DFT results

DFT-PBEsol run on B2 CoFe, Ge-on-Fe substitution (GeFe), 1 in 16 finished: density of states within about 0.4 eV of the Fermi level = 0.888 states/eV per atom, spin polarisation near the Fermi level = -61.91 %, net spin moment of the cell = 67.44 μB, largest spin moment on one atom = 2.735 μB
HSEsol run on HfAuAg in #129, neutral Ag-on-Au antisite (AgAu), 24-atom cell finished: density of states within about 0.4 eV of the Fermi level = 0.342 states/eV per atom
DFT (LDA) run on CoNi7Ge4 in #6 finished: density of states within about 0.4 eV of the Fermi level = 0.487 states/eV per atom
DFT (r2SCAN) run on La5Al2Sn in #140, neutral Al-on-Sn antisite (AlSn), 32-atom cell finished: density of states within about 0.4 eV of the Fermi level = 1.018 states/eV per atom
hybrid DFT (HSE06) run on fluorite-type CoSi2 in #225, Cd-on-Co substitution (CdCo), 1 in 16 finished: density of states within about 0.4 eV of the Fermi level = 0.232 states/eV per atom
r2SCAN+rVV10 run on MgScNiCu in #216 finished: density of states within about 0.4 eV of the Fermi level = 0.622 states/eV per atom
MS1 run on BaSr2Ca3 in #123, Y-on-Sr substitution (YSr), 1 in 8 finished: density of states within about 0.4 eV of the Fermi level = 1.426 states/eV per atom
DFT-PBEsol run on CrFe2Ni5 in #139 (remark: doubtful) finished: density of states within about 0.4 eV of the Fermi level = 0.986 states/eV per atom, spin polarisation near the Fermi level = -54.79 %, shear modulus (Hill average) = 110.5 GPa, Young's modulus (Hill average) = 282.6 GPa, elastic constant C11 = 378.3 GPa, elastic constant C12 = 77.36 GPa
hybrid DFT (HSE06) run on cubic perovskite ScRh3B, neutral B vacancy (VB), 35-atom cell finished: density of states within about 0.4 eV of the Fermi level = 0.494 states/eV per atom
DFT (r2SCAN) run on Mn4CrO8 in #12, neutral Mn self-interstitial (Mn(i)), 26-atom cell (remark: not the ground state) finished: density of states within about 0.4 eV of the Fermi level = 0.221 states/eV per atom, spin polarisation near the Fermi level = 86.36 %, net spin moment of the cell = 43 μB, largest spin moment on one atom = 4.174 μB
v2-sregTM run on Cd4SnS4Se in #8 finished: density of states within about 0.4 eV of the Fermi level = 0.091 states/eV per atom
DFT (r2SCAN) run on In3PSb2 in #164, neutral In self-interstitial (In(i)), 24-atom cell finished: density of states within about 0.4 eV of the Fermi level = 0.395 states/eV per atom
r2SCAN+SOC run on Zr4CuC2N in #166, neutral C-on-N antisite (CN), 32-atom cell finished: density of states within about 0.4 eV of the Fermi level = 0.434 states/eV per atom
OFR2 run on YbRh2 in #227, neutral Rh-on-Yb antisite (RhYb), 24-atom cell (remark: 4f moments left out) finished: density of states within about 0.4 eV of the Fermi level = 1.205 states/eV per atom, spin polarisation near the Fermi level = -2.22 %, largest spin moment on one atom = 0.376 μB
DFT-PBEsol run on NiCu in #194 finished: density of states within about 0.4 eV of the Fermi level = 1.162 states/eV per atom
rev-vdW-DF2 run on TiPt2CuAl2 in #10, Ag-on-Pt substitution (AgPt) (12-fold site), 1 in 12 finished: density of states within about 0.4 eV of the Fermi level = 0.469 states/eV per atom
hybrid DFT (HSE06) run on SrPtIn in P31m, Cd substituting for In, 1 in 9 finished: density of states within about 0.4 eV of the Fermi level = 0.414 states/eV per atom
DFT (r2SCAN) run on TaWS2Se2 in #160, Cl-on-Se substitution (ClSe) (next to 3 W), 1 in 8 (remark: doubtful: the average over energy may be far from the value at the Fermi level itself, and can even change the other way) finished: density of states within about 0.4 eV of the Fermi level = 0.380 states/eV per atom
optB88-vdW run on Ta19VMo12 in #107 finished: density of states within about 0.4 eV of the Fermi level = 0.890 states/eV per atom
DFT (r2SCAN) run on BaAuGe in #194 finished: density of states within about 0.4 eV of the Fermi level = 0.705 states/eV per atom
HSE12s run on LaPdGa in P31m finished: density of states within about 0.4 eV of the Fermi level = 0.525 states/eV per atom
hybrid DFT (HSE06) run on ZrCr6Ge6 in P6/mmm finished: density of states within about 0.4 eV of the Fermi level = 0.465 states/eV per atom
r2SCAN+rVV10 run on BaCo2S3 in Cmcm, N substituting for S (4-fold site), 1 in 12 finished: density of states within about 0.4 eV of the Fermi level = 0.421 states/eV per atom, spin polarisation near the Fermi level = -27.29 %, net spin moment of the cell = 18.38 μB, largest spin moment on one atom = 2.183 μB
hybrid DFT (HSE06) run on Ta3NbV2C6 in P4mm, Hf substituting for V (site 1 of 2), 1 in 8 finished: density of states within about 0.4 eV of the Fermi level = 0.285 states/eV per atom
DFT-PBEsol run on Mg5Si3 in I4/mcm, Ag substituting for Mg (5-fold site), 1 in 40 finished: density of states within about 0.4 eV of the Fermi level = 0.351 states/eV per atom
DFT-PBEsol run on MgCu5 in P6/mmm, neutral Cu vacancy (8-fold site), 36-atom cell finished: density of states within about 0.4 eV of the Fermi level = 0.345 states/eV per atom
revTPSS run on B2 TiRu, Sc-on-Ru substitution (ScRu), 25% Sc finished: density of states within about 0.4 eV of the Fermi level = 0.939 states/eV per atom
hybrid DFT (HSE06) run on Co3Si in P63/mmc, Ir substituting for Si, 1 in 6 finished: density of states within about 0.4 eV of the Fermi level = 0.538 states/eV per atom
DFT-PBEsol run on Sc6IrCo5 in #12 finished: density of states within about 0.4 eV of the Fermi level = 0.506 states/eV per atom, spin polarisation near the Fermi level = 2.46 %
HSEsol run on TaNb2WS8 in #160 finished: density of states within about 0.4 eV of the Fermi level = 0.441 states/eV per atom
r2SCAN+SOC run on AgCu2Ga2 in #127 finished: density of states within about 0.4 eV of the Fermi level = 0.192 states/eV per atom
hybrid DFT (HSE06) run on Cu3IrIn8 in #221 (remark: doubtful) finished: density of states within about 0.4 eV of the Fermi level = 0.352 states/eV per atom, shear modulus (Hill average) = 34.12 GPa, Young's modulus (Hill average) = 88.22 GPa, energy of mixing from IrIn2 and CuIn2 in the Fm-3m structure = -8.128 meV/atom, Poisson's ratio (Hill average) = 0.293, longitudinal speed of sound in a polycrystal = 3.713 km/s